DFT results

| formula | symmetry | system | functional | remark | result |
|---|---|---|---|---|---|
| BaSrTi2O6 | Pm | +1.6% biaxial strain in the (100) plane | rigid-ion Morse (force field) | doubtful | total energy per atom referenced to zero strain 4.295 meV/atom; direction-averaged in-plane stress σ_ip (positive for tension) 3.354 GPa |
| InCuGa2O4 | P-6m2 | -1.6% biaxial strain in the (10-10) plane | MACE-MPA-0+D3(BJ) (machine-learned potential) | - | total energy per atom referenced to zero strain 6.419 meV/atom; direction-averaged in-plane stress σ_ip (positive for tension) -5.479 GPa |
| Sb2OSe2 | P4/nmm | -2% uniaxial strain along [100] | PBE+D4 | - | total energy per atom referenced to zero strain 2.516 meV/atom; σ (uniaxial, tension positive) -1.819 GPa |
| Pb3SiGe4 | P3m1 | +1.5% uniaxial strain along [1-100], other dimensions held | MACE-MPA-0 (machine-learned potential) | - | total energy per atom referenced to zero strain 1.362 meV/atom; σ (uniaxial, tension positive) 0.967 GPa |
| Sr2MnCoO6 | P4/mmm | -2.4% biaxial strain in the (100) plane | MACE-MPA-0 (machine-learned potential) | - | total energy per atom referenced to zero strain 7.420 meV/atom; direction-averaged in-plane stress σ_ip (positive for tension) -4.481 GPa |
| La2Zr2O7 | Fd-3m | +1.5% uniaxial strain along [001] | r2SCAN | - | total energy per atom referenced to zero strain 2.057 meV/atom; σ (uniaxial, tension positive) 3.269 GPa |
| HfZrTi2S8 | Cmm2 | -1% biaxial strain in the (001) plane | PBE | - | total energy per atom referenced to zero strain 1.958 meV/atom; direction-averaged in-plane stress σ_ip (positive for tension) -1.362 GPa |
| hcp Ag | - | -1.5% biaxial strain in the (0001) plane | PBE+D3(BJ) | doubtful | total energy per atom referenced to zero strain 5.649 meV/atom |
| Ta4NbC5 | I4/mmm | +1.2% shear strain between [001] and [110] | PET-OMat-S (machine-learned potential) | - | total energy per atom referenced to zero strain 0.658 meV/atom; shear stress τ 1.598 GPa |
| rutile TiO2 | - | +1.5% biaxial strain in the (100) plane | optB86b-vdW | - | total energy per atom referenced to zero strain 4.339 meV/atom; direction-averaged in-plane stress σ_ip (positive for tension) 4.691 GPa |
| Sn6SSe2Te3 | C2/m | +2% biaxial strain in the (001) plane | PET-OMAD-S (machine-learned potential) | - | total energy per atom referenced to zero strain 3.655 meV/atom; direction-averaged in-plane stress σ_ip (positive for tension) 1.009 GPa |
| Ti8N5 | P-4m2 | +1.5% biaxial strain in the (100) plane | GFN1-xTB (tight binding) | - | total energy per atom referenced to zero strain 3.132 meV/atom; direction-averaged in-plane stress σ_ip (positive for tension) 2.669 GPa |
| Ba2SnTiO6 | Fm-3m | -2% uniaxial strain along [110] | PBEsol | - | total energy per atom referenced to zero strain 4.662 meV/atom; σ (uniaxial, tension positive) -5.451 GPa |
| Al2NP | P3m1 | +0.75% biaxial strain in the (0001) plane | PBEsol | - | total energy per atom referenced to zero strain 1.097 meV/atom; direction-averaged in-plane stress σ_ip (positive for tension) 1.648 GPa |
| PtNi3Si4 | Pm | +3% uniaxial strain along [010], other dimensions held | CHGNet 0.3.0 (machine-learned potential) | - | total energy per atom referenced to zero strain 5.551 meV/atom; σ (uniaxial, tension positive) 4.684 GPa |
| Rb2PdC2 | P-3m1 | +0.75% biaxial strain in the (0001) plane | PET-MAD-S 1.6+D3(BJ) (machine-learned potential) | - | total energy per atom referenced to zero strain 0.558 meV/atom; direction-averaged in-plane stress σ_ip (positive for tension) 0.453 GPa |